## tetragonal CoPt6In [No. 123]
optB88-vdW+SOC results
remark: not the ground state
net magnetization: 0.3 μB/atom